[DFT-LDA] PuBi (Fm-3m), (110) surface, 11.1 Å film (remark: not the ground state): electron work function = 3.9 eV
[r2SCAN meta-GGA] intermetallic La₃Pt₃InSn₂ (#38): enthalpy of formation = -1.2 eV per atom